{"compound": "monoclinic hafnium(IV) oxide", "system": "N_{O}-Ca_{Hf}, charge 0, spin 1/2, on the O site with 3 Hf at a mean 2.08 Å, about C1 symmetry, nucleus: Hf with 7 O at 2.07 to 2.24 Å and 1 N at 2.28 Å, 2.28 Å from the atom with the most spin", "method": "PBEsol on HSE06 geometries", "remark": "the isotropic part lacks core polarization", "¹⁷⁷Hf isotropic hyperfine parameter a_iso [MHz]": -8.40, "axial part (A∥ − A_iso)/2 of the ¹⁷⁷Hf hyperfine tensor [MHz]": -0.38}
{"compound": "hafnon (hafnium(IV) silicate)", "system": "Si_{Hf}-Si_{Hf}, charge +1, spin 1/2, about C1 symmetry, nucleus: Hf with 8 O at 1.98 to 2.35 Å, 2.35 Å from the atom with the most spin", "method": "r2SCAN on HSE06 geometries", "remark": "the isotropic part lacks core polarization", "¹⁷⁷Hf isotropic hyperfine parameter a_iso [MHz]": -11.8, "axial part (A∥ − A_iso)/2 of the ¹⁷⁷Hf hyperfine tensor [MHz]": -0.49}